Simulation summary

compound & symmetry & method & calculated E$_{g}$ (direct) [eV] \\
\hline
monoclinic Sr$_{2}$HfC$_{4}$N$_{8}$ & C2/m, no. 12 & HSE06 & 3.92 \\